{"formula": "Pb2NH", "sg": "P-3m1", "xc": "DFT (PBEsol)", "bulk modulus B [GPa]": 52}
{"formula": "SnGaInLa", "sg": "No. 47", "xc": "PET-OMAD-S (machine-learned potential)", "bulk modulus B [GPa]": 62}
{"formula": "Al3CuNiPt", "sg": "No. 38", "xc": "DFT (PBEsol)", "bulk modulus B [GPa]": 157}
{"formula": "CoGe2", "sg": "Fm-3m", "xc": "PET-OMAD-S (machine-learned potential)", "bulk modulus B [GPa]": 124}
{"formula": "AgNa2PO4", "sg": "No. 121", "xc": "PET-MAD-S 1.6 (machine-learned potential)", "bulk modulus B [GPa]": 69}
{"formula": "Ru4FeMnHf2", "sg": "No. 139", "xc": "PET-OMat-S (machine-learned potential)", "bulk modulus B [GPa]": 203}
{"formula": "Pb3Ge5", "sg": "No. 25", "xc": "SevenNet-l3i5 (machine-learned potential)", "bulk modulus B [GPa]": 49}
{"formula": "AuV5", "sg": "No. 65", "xc": "DFT (PBEsol)", "bulk modulus B [GPa]": 203}
{"formula": "AgCuCdSiTe4", "sg": "I-4", "xc": "CAM-B3LYP+SOC", "bulk modulus B [GPa]": 46}
{"formula": "Pd2CoRhAs2", "sg": "No. 115", "xc": "PET-OMat-S (machine-learned potential)", "bulk modulus B [GPa]": 156}
{"formula": "Al4PtRu3", "sg": "No. 47", "xc": "DFT (PBEsol)", "bulk modulus B [GPa]": 218}
{"formula": "Ga3InP2Sb2", "sg": "No. 6", "xc": "HSEsol", "bulk modulus B [GPa]": 67}
{"formula": "ZrCaN2", "sg": "No. 166", "xc": "DFT (r2SCAN)", "bulk modulus B [GPa]": 176}
{"formula": "WMo2Ti3B6", "sg": "No. 5", "xc": "MACE-MPA-0 (machine-learned potential)", "bulk modulus B [GPa]": 298}
{"formula": "WHfC", "sg": "No. 157", "xc": "PET-OMAD-S (machine-learned potential)", "bulk modulus B [GPa]": 243}
{"formula": "MoSnS4", "sg": "No. 6", "xc": "rVV10", "bulk modulus B [GPa]": 36}